Simulation summary

According to r2SCAN+rVV10, a bilayer of GaSe-type GaInSe2 (Se-In-Ga-Se from the bottom) on SnSe2 in AbC AbbA stacking (registry given bottom first, anions in caps, strained to a shared lattice constant a) (remark: not checked against measurements) has a van der Waals gap (distance between facing atomic planes) of 3.149 angstrom, an electrostatic potential of the top vacuum region relative to the bottom one of 320.2 mV, an interlayer shear mode (SM) frequency for rigid layers of 13.8 cm⁻¹, an interlayer breathing frequency ωLB in the rigid-layer model of 24.2 cm⁻¹ and an electron transfer between the layers (positive when the upper layer gains electrons) of -1.24 ×10¹² cm⁻². At the optB86b-vdW level, a bilayer of H-WSeTe (Se-W-Te from the bottom) on H-WSeTe (Te-W-Se from the bottom) in AbA BaB stacking (registry given bottom first, anions in caps) (remark: not checked against measurements; sensitive to the choice of valence shells) shows a van der Waals gap (distance between facing atomic planes) of 3.151 angstrom. According to r2SCAN+rVV10, a parallel bilayer of WSi2N4 in AbBcBbA BcCaCcB stacking (at -2% biaxial strain, sites lettered from the bottom, anions in capitals) (remark: not checked against measurements) has a van der Waals gap (distance between facing atomic planes) of 2.997 angstrom, an electrostatic potential of the top vacuum region relative to the bottom one of 106.3 mV, an interlayer shear mode (SM) frequency for rigid layers of 14.6 cm⁻¹, an interlayer breathing frequency ωLB in the rigid-layer model of 28.2 cm⁻¹, an average electrostatic potential at the top-layer atoms relative to the bottom-layer atoms of 103.4 mV and an electron transfer between the layers (positive when the upper layer gains electrons) of -2.11 ×10¹² cm⁻². According to optB86b-vdW, a parallel bilayer of GaSe in AbbA BccB stacking (under a vertical pressure of 2 GPa, sites lettered from the bottom, anions in capitals) (remark: not checked against measurements; sensitive to the choice of valence shells) has a van der Waals gap (distance between facing atomic planes) of 2.920 angstrom.